Experimentally, CaPt3P (antiperovskite-based tetragonal, P4/nmm) has a band gap of 0 eV (a metal, no gap). With r2SCAN meta-GGA, we obtain for CaPt₃P (I4mm, No. 107) a calculated band gap of 0.00 eV.

In experiments on bulk As2SSe2 (amorphous), the optical gap is 1.94 eV. Calculations on a free-standing 2D crystal of As₂SSe₂ (R3̄m, No. 166) (3 ML) with HSEsol yield a calculated band gap of 1.00 eV.

Calculations on Pb₂HgS₂I₂(010) surface (C2/m, No. 12) (thickness t = 4.4 Å) with r2SCAN meta-GGA yield a calculated band gap of 2.58 eV.

With HSE12, we obtain for LiYPo₂(112̄0) surface (R3̄m, No. 166) (thickness t = 13.1 Å) a calculated band gap of 1.88 eV.

With r2SCAN meta-GGA, we obtain for the (100) surface of LaNi2Si2 (P4/nmm) (8.1 Å film) a calculated band gap of 0.00 eV.

Calculations on AuGaS₂(112̄0) surface (R3̄m, No. 166) (thickness t = 3.6 Å) with optB88-vdW yield a calculated band gap of 2.19 eV.

Calculations on CaRuIrSi₂ (I4̄m2, No. 119) with HSE12s yield a calculated band gap of 0.00 eV.

With r2SCAN+SOC, we obtain for ScGeTe(100) surface (P4/nmm, No. 129) (thickness t = 9.6 Å) a calculated band gap of 0.00 eV.